First-principles data

Compound & Space group & System & Method & Remark & Result \\
\hline
YAl$_4$N$_5$ & Pca2$_1$, orthorhombic & - & r²SCAN+rVV10 & - & magnetization M 0.00 μB/atom \\
V$_2$Fe$_4$ZnSi & P4/mmm, tetragonal & (1 1 3) surface plane & r2SCAN & - & surface energy 2.40 J m⁻² \\
TiW$_2$Ni & Pmm2, orthorhombic & - & r2SCAN & - & V/N 14.8 Å3/atom \\
tungstic oxide (WO$_3$) & P6$_3$, hexagonal & (11$\bar{2}$0) surface plane & r²SCAN+rVV10 & - & IP 8.46 eV \\
Zr$_3$FeC & Cmcm, orthorhombic & - & r2SCAN & - & magnetization M 0.00 μB/atom \\
K$_2$FeCrV$_2$O$_9$ & P2$_1$/m, monoclinic & - & r2SCAN & the magnetic order is undecided & largest atomic magnetic moment 3.77 μ_B; μ_0M_s 0.13 T; energy of the lowest non-ferromagnetic order relative to the ferromagnetic state -35.9 meV per magnetic atom \\
Ni$_3$MoO$_6$ & C2/m, monoclinic & - & r²SCAN+U & - & largest atomic magnetic moment 1.64 μ_B; μ_0M_s 0.21 T; energy of the lowest non-ferromagnetic order relative to the ferromagnetic state -40 meV per magnetic atom \\
Zn$_3$Fe$_2$GeS$_8$ & Pc, monoclinic & - & HSE06 & - & formation energy -0.68 eV per atom \\
PdCd & P4/mmm, tetragonal & - & r²SCAN+rVV10 & - & incompressibility 137 GPa \\
Sr2SBr2 & R-3m & - & r²SCAN+rVV10 & - & V/N 32.4 Å3/atom \\
Cu$_2$Co$_2$Pd$_{12}$S$_7$ & P$\bar{4}$3m, cubic & - & r2SCAN & the magnetic order is undecided & largest atomic magnetic moment 1.84 μ_B; μ_0M_s 0.00 T; abs(P(E$_F$)) 0.00 %; energy of the lowest non-ferromagnetic order relative to the ferromagnetic state -3 meV per magnetic atom \\
In2MoO3 & P3 & - & r2SCAN & - & density ρ 6.79 g/cc; ΔE vs. competing phases 49 meV per atom; energy of cohesion 4.68 eV per atom; DOS at the Fermi level 0.12 per eV per atom \\
Mn$_2$C & Pbcn, orthorhombic & - & r2SCAN & - & density ρ 6.43 g/cc; ΔE vs. competing phases 25 meV per atom; energy of cohesion 4.74 eV per atom; DOS at the Fermi level 0.52 per eV per atom \\
YIF$_8$ & P$\bar{1}$, triclinic & - & r²SCAN+rVV10 & - & formation energy -2.82 eV per atom \\
NaFeSe$_2$ & P3m1, trigonal & - & r2SCAN & - & modulus of rigidity 14 GPa; Young's modulus of elasticity 37 GPa \\
Cs$_2$Au$_3$ & Immm, orthorhombic & (1 0 0) surface plane & r2SCAN & - & WF 2.27 eV \\